| Formula | Case | Functional | Ge-F distance at the transition state (a bond that the reaction forms) [Å] | O-H distance at the transition state (a bond that the reaction forms) [Å] | Ge-H distance at the transition state (a bond that the reaction forms) [Å] | Scissile F–H bond length in the transition structure [Å] | Scissile O–H bond length in the transition structure [Å] | TS bond distance of the Ge–Ge bond cleaved in the reaction [Å] |
|---|---|---|---|---|---|---|---|---|
| H/Ge(110) at a coverage of one H on every top-layer Ge atom | etch step (*Ge)(*GeH)GeF2 + HF(g) + H2O(g) → (*Ge)GeF3 + *GeH2 + H2O(g) (HF breaking the Ge-Ge chain bond, with H2O as the proton's relay; once the site has reacted with 1 HF), cell area 1.36 nm² | r²SCAN+rVV10 | 1.83 | 1.02 | 1.93 | 1.49 | 1.14 | 3.13 |